Simulation summary

When the short-circuited Ru(0001)/Pca2_1-ZrO$_{2}$(111)/Ru(0001) heterostructure (6 cation planes thick, hcp Ru strained to fit the film, abrupt single-domain model, polarization counted from cubic fluorite, with 1/2 O removed and 1/2 N added for each outermost cation at its top interface, polarized toward the top interface) is calculated with r2SCAN+rVV10 (remark: not checked against measurements), the out-of-plane polarization in the film's middle as a share of the bulk's is 95 %.